First-principles data

According to r2SCAN+rVV10, Rb2Ni3S4 (Fmmm, #69) has a volumetric mass density of 4.06 g/cm³, a signed distance to the hull of all other phases (positive above) of -79 meV/atom and a cohesion energy of 4.07 eV per atom. According to DFT (r2SCAN), Cu2MnSiTe4 (I-42m, #121) has a volumetric mass density of 5.49 g/cm³, a signed distance to the hull of all other phases (positive above) of 14 meV/atom and a cohesion energy of 3.33 eV per atom. According to r2SCAN+U, Rb2Ba2V3F12 (R-3m, #166) has a volumetric mass density of 4.90 g/cm³ and a signed distance to the hull of all other phases (positive above) of 17 meV/atom. According to DFT-PBE, AgF4 (P21/c, #14) has a volumetric mass density of 3.67 g/cm³, a signed distance to the hull of all other phases (positive above) of 36 meV/atom, a cohesion energy of 2.22 eV per atom and a density of states at the Fermi energy of 0.69 per eV per atom. According to DFT (r2SCAN), Zn2NI (I-42d, #122) has a volumetric mass density of 5.76 g/cm³, a signed distance to the hull of all other phases (positive above) of 23 meV/atom and a cohesion energy of 2.57 eV per atom. According to r2SCAN+rVV10, ThP2S6 (P42/m, #84) has a volumetric mass density of 3.43 g/cm³, a signed distance to the hull of all other phases (positive above) of -29 meV/atom and a cohesion energy of 4.53 eV per atom. At the DFT-PBE level, RbLiCrO4 (P63, #173) shows a volumetric mass density of 2.86 g/cm³, a signed distance to the hull of all other phases (positive above) of -17 meV/atom and a cohesion energy of 4.79 eV per atom. According to r2SCAN+rVV10, wurtzite manganese monoselenide has a volumetric mass density of 4.51 g/cm³, a signed distance to the hull of all other phases (positive above) of 28 meV/atom and a cohesion energy of 3.98 eV per atom. Measurements on MnSe (Fm-3m) find a density of 5.45 g/cm³ and a cohesive energy of 680 kJ/mol (heats of formation). According to r2SCAN+U, HgFeO2 (P21/c) has a volumetric mass density of 7.56 g/cm³ and a signed distance to the hull of all other phases (positive above) of 56 meV/atom. According to DFT (r2SCAN), Ag2RuSbO6 (R-3, #148) has a volumetric mass density of 6.69 g/cm³, a signed distance to the hull of all other phases (positive above) of 10 meV/atom and a cohesion energy of 4.11 eV per atom. According to DFT-PBE, BeC2N4H2 (Cc, #9) has a volumetric mass density of 1.20 g/cm³ and a cohesion energy of 5.24 eV per atom. According to r2SCAN+U, BiMn3Sb5O18 (P3, #143) has a volumetric mass density of 6.48 g/cm³ and a signed distance to the hull of all other phases (positive above) of 79 meV/atom. At the DFT (r2SCAN) level, Ca4IrO6 (R-3c) shows a volumetric mass density of 5.32 g/cm³, a signed distance to the hull of all other phases (positive above) of 30 meV/atom, a cohesion energy of 5.55 eV per atom and a density of states at the Fermi energy of 0.07 per eV per atom. According to DFT-PBE, AgCl (silver monochloride) (P63/mmc, #194) has a volumetric mass density of 4.51 g/cm³, a signed distance to the hull of all other phases (positive above) of 12 meV/atom and a cohesion energy of 2.44 eV per atom. In the lab, AgCl (Fm-3m) shows a cohesive energy of 127 kcal/mol (six-coordinate structure). In the lab, AgCl (cerargyrite, NaCl type, Fm-3m) shows a density of 5.5 g/cm³. According to DFT (r2SCAN), Hf2Al (I4/mcm, #140) has a volumetric mass density of 10.50 g/cm³, a cohesion energy of 5.75 eV per atom and a density of states at the Fermi energy of 0.875 per eV per atom. Measurements on it find a density of 10.283 g/cm³ (X-ray). At the DFT-PBE level, BaCa2I3Br3 (P21/m, #11) shows a volumetric mass density of 2.67 g/cm³, a signed distance to the hull of all other phases (positive above) of 40 meV/atom and a cohesion energy of 3.42 eV per atom.